DFT results

According to PBEsol, trigonal AlCu2InO4 [P-3m1] (-2.4% (0001) biaxial strain) has an energy relative to the unstrained cell of 11.43 meV/atom and a mean in-plane stress, positive in tension of -6.143 GPa.
According to PBEsol, cubic CsGeI6Rb [F-43m] has a lowest optical phonon at the zone centre (negative if imaginary) of 20.46 cm⁻¹.